crystal  symmetry  functional  remark  phonon-induced electrical resistivity parallel to the basal plane at 300 K [uOhm cm]  c-axis electron-phonon resistivity at 300 K [uOhm cm]  electron-phonon coupling strength λ  average distance an electron travels between collisions at 300 K [nm]
ZrGaSe  P4/nmm  GGA-PBEsol  -  20.74  93.06  0.474  6.060
ScAl2Si  I-4m2  r²SCAN  -  13.85  14.09  0.339  10.62
Ca4AuGa  P4/mmm  GGA-PBEsol  -  21.66  21.11  0.315  11.49
Y3PdAg2  P-3m1  r²SCAN  -  20.28  22.93  0.377  6.588
Zr3NbZn2  P4/mmm  r²SCAN  -  43.61  130.4  0.937  2.144
Y3PtAl3Sn2  P-62m  r²SCAN  -  50.45  77.47  0.605  5.018
Zr3O  R-3c  GGA-PBEsol  doubtful  79.39  36.30  0.220  5.849
Sc2CS  R-3m  GGA-PBEsol  doubtful  36.10  43.31  0.129  21.21
Ti2Ru3IrAl2  I-4m2  r²SCAN  -  18.76  12.93  0.230  9.723
CuAuSn  I4mm  r²SCAN  -  14.26  18.83  0.682  7.363
BaCu  R-3m  GGA-PBEsol  -  23.23  32.01  0.201  12.40
Sr2CaAl  P4mm  r²SCAN  -  38.41  26.46  0.334  6.360